DFT results

Formula, Space group, System, Method, Remark, Result
trigonal MgZn5Te6, P-31m, -, OFR2, -, mean atomic volume 23 A^3/atom
hexagonal dinickel silicide, P-62m, -, DFT-r2SCAN, -, density of states N(E) averaged over approximately EF ± 0.2 eV 0.312 states/eV per atom
monoclinic Na3Eu2BiS6, C2/m, -, DFT-r2SCAN, -, "density of states N(E) averaged over approximately EF ± 0.4 eV 0.515 states/eV per atom; spin polarization near EF 74.70 %; Hill shear modulus 26.34 GPa; E_Hill 65.48 GPa; maximum local spin moment 6.373 μB; E_mix (ref. NaEuS2 and NaBiS2, both R-3m) -0.059 meV atom⁻¹"
cubic K2TiRuC6, Fm-3m, constrained to the K2TiRuO6 lattice, PBEsol+SOC, -, density of states N(E) averaged over approximately EF ± 0.2 eV 0.435 states/eV per atom
ScTe2, P-1, -, DFT-r2SCAN, -, lattice parameter a 4.156 angstrom; unit-cell parameter b 5.844 angstrom; unit-cell edge length c 8.033 angstrom; density 5.348 g cm⁻³; nearest-neighbor distance averaged over all atoms 2.865 angstrom; average Te nearest-neighbor distance 2.839 angstrom
Cd2Ge2P3As, C2, -, HISS, -, K0 78 GPa
hexagonal BaCuAs, P-6m2, -, vdW-DF2, without LO-TO splitting, maximum zone-center phonon frequency (no LO-TO splitting) 134 cm⁻¹
AlVO4, F-43m, +1% biaxial strain in the (001) plane, DFT-PBEsol, -, mean atomic volume 21 A^3/atom